Crystal, Case, Method, Remark, CTL (+3/+2) relative to the m-HfO2 VBM [eV]
oxygen-vacancy–hydrogen complex near the interface of m-HfO2(001) grown on a-SiO2, "located in the monoclinic-phase HfO2, 0.7 Å off interface #1", DFT-HSE06, one site in one model; a metastable level; the passivant doesn't stay bonded at the defect; a nearby site is lower; a lower state of another sort isn't counted; includes a wider rearrangement of the stack; its depth differs with its charge; this method missed its lab check, 5.10